DFT results

## AlH2(N(CH3)2) adsorbed on Al-terminated γ-TiAl(110)
detailed balance with unit sticking on r²SCAN+rVV10//rev-vdW-DF2 results
remark: the same calculation in rev-vdW-DF2 missed its lab check on binding energies; the slab's lower magnetic state isn't used
log10 of the desorption rate constant in s⁻¹ (200 °C): -8.3
log10 of the desorption rate constant in s⁻¹ (300 °C): -3.7
log10 of the desorption rate constant in s⁻¹ (400 °C): -0.6